Calculated properties

PET-MAD-S 1.6 (machine-learned potential) predicts that RhAl₃ (#194) has an elastic constant C44 of 47.40 GPa, a Poisson's ratio (Hill average) of 0.311, a longitudinal speed of sound in a polycrystal of 6.411 km/s, a transverse speed of sound in a polycrystal of 3.359 km/s and an elastic Debye temperature of 451.4 K. DFT-PBEsol predicts that Ti on the Ga site (Ti(Ga)) in MnGaGe (#129) (1 of 8 replaced) has a density of states within about 0.4 eV of the Fermi level of 0.529 states/eV per atom, a spin polarisation near the Fermi level of -36.92 %, a net spin moment of the cell of 11.85 μB and a largest spin moment on one atom of 1.998 μB. DFT-r2SCAN predicts that Ge substituting for B in AlBN2 (P3m1) (1 in 9) has a lattice constant a of 2.907 Å, a lattice constant c of 4.672 Å, a mean distance from the doped site to its nearest neighbour of 1.843 Å and a change in volume per atom of 4.024 %. DFT-r2SCAN gives a neutral La antisite on the Pt site (La(Pt)) (site 1 of 2) in La₅Pt₂Sn (#69) (calculated in a cell of 32 atoms) a mean outward shift of the defect site's first shell of neighbours of 0.082 Å and a largest shift of a host atom of 0.206 Å. DFT-PBEsol predicts that ZnCd₃Se₈ (#148) has a formation energy of -0.32 eV per atom. DFT-r2SCAN gives Ga₂Al₂SbP₃ (#6) (remark: doubtful: it includes the strain energy of another functional's geometry) a formation energy of -0.48 eV per atom. DFT-r2SCAN gives Hf₄ZrC₅ (#139) a density of states within about 0.4 eV of the Fermi level of 0.118 states/eV per atom. PET-OMat-S (machine-learned potential) gives Cu₂AlGaSe₂Te₂ (#5) a formation energy of -0.41 eV per atom.